Calculations on ordered Hf0.125Zr0.875C (C2/m) with r2SCAN yield a mean C–neighbor distance (6 nearest neighbors) of 2.352 Å. With PBE, we obtain for a neutral N-site vacancy (site 2 of 3) in ordered Hf0.25Ti0.75N (Pmmm) (simulation box of 32 atoms) a density of states N(E) averaged over approximately EF ± 0.4 eV of 0.396 states/eV per atom. With PBEsol, we obtain for the (10-10) facet of ScAgGe (P-62m) (9.8 Å thick film) a density of states N(E) averaged over approximately EF ± 0.2 eV of 0.607 states/eV per atom. With PBEsol, we obtain for a neutral native Al interstitial in InAl3C3 (P-6m2) (28 atoms per supercell, pure elements as reference) an energy of formation of -1.01 eV. Calculations on a (0001) slab of Li3Bi (~8 Å thick, outermost Li replaced by Na) with PBE yield an E_vac − E_CBM of 1.84 eV. With PET-OMAD-S (machine-learned potential), we obtain for Nb6BC3 (Amm2) a Hill-averaged shear modulus GH of 141.0 GPa, a Hill-averaged Young's modulus of 356.8 GPa, a frequency of the highest optical mode at Γ in the computed cell of 579.8 cm⁻¹, an energy relative to the composition-weighted average of Nb3B2 and Nb3C2 in their P4/mbm forms of 8.389 meV per atom, a Poisson's ratio (Voigt–Reuss–Hill average) of 0.265 and a longitudinal acoustic velocity (polycrystalline average) of 7.228 km/s. Calculations on a neutral O vacancy in IrO2 (P42/mnm) (24-atom cell, O-rich) with r2SCAN+rVV10 (remark: doubtful: it includes the strain energy of another functional's geometry) yield an energy of formation of 3.75 eV. Calculations on a freestanding sheet of ordered AlTe0.5Se0.5 (R3m) (layer number N = 1) with PBE+D3(BJ) yield an effective mass of electrons of 0.45 m₀. Calculations on the (0001) facet of α-Rh2O3 (9.2 Å thick film) with HSE06@PBE yield a computed Eg^dir of 1.768 eV. Measurements on bulk Rh2O3 (III, Pbca) find a band gap of 1.2 eV. Calculations on the (11-20) surface of PbCdTe2 (R-3m) (4.5 Å film) with RPBE yield an E_vac − E_CBM of 3.57 eV. With r2SCAN, we obtain for the (110) facet of CsKS (F-43m) (5.5 Å thick film) a computed band gap of 2.22 eV. With PBE, we obtain for the (101) facet of BaMn2P2 (I4/mmm) (10.9 Å thick film) an average nearest-neighbour interatomic distance of 2.451 Å, a film thickness (nucleus to nucleus) of 9.768 Å and a minimum nearest-neighbour distance of 2.238 Å. With PBE, we obtain for the (001) facet of Na3PSe4 (P-42_1c) (11.2 Å thick film) an average nearest-neighbour interatomic distance of 2.520 Å, a film thickness (nucleus to nucleus) of 10.18 Å and a minimum nearest-neighbour distance of 2.229 Å. Calculations on Al3InN4 (Pmmm) with revPBE yield a heat of formation of -0.73 eV per atom. Calculations on La2CeIr9 (R3m) with PET-OMat-S (machine-learned potential) yield a mean atomic volume of 18.5 A^3/atom. With PBE, we obtain for a substitutional Sb impurity at the Si site in SrSi2-type BaSi2 (sublattice concentration 1/16) a computed occupied-unoccupied gap of 0.000 eV.